Computed values

| crystal | system | functional | remark | lower bound on the uptake rate on Ru(0001) relative to that on Si2N2O at 150 °C, as log10 | lower bound on the uptake rate on Ru(0001) relative to that on Si2N2O at 250 °C, as log10 | lower bound on the uptake rate on Ru(0001) relative to that on Si2N2O at 350 °C, as log10 | upper bound on log10 of the uptake-rate ratio, Ru(0001) to Si2N2O, at 150 °C | upper bound on log10 of the uptake-rate ratio, Ru(0001) to Si2N2O, at 250 °C | upper bound on log10 of the uptake-rate ratio, Ru(0001) to Si2N2O, at 350 °C |
|---|---|---|---|---|---|---|---|---|---|
| bare Ru(0001) versus amorphous Si2N2O with 1.7 NH2, 3.4 OH and 3.4 NH per nm² | initial uptake of tricarbonyl(trimethylenemethane)ruthenium after the inhibitor aniline (100 Pa; a full layer wherever it stays), precursor at 10 Pa | transition-state theory on optB88-vdW//r2SCAN+rVV10 (no better than guessing on published processes) | r2SCAN+rVV10 missed its lab check on sticking probabilities; first steps on ideal surfaces, not a film's selectivity; one patch of a glass that a learned potential made; the limits are for a further step that takes 1 s or no time; the slab has a lower form; this approach missed its lab check on selectivity; uptake on Ru(0001) may be too high | 6.9 | 6.5 | 6.2 | 10.9 | 11.8 | 10.5 |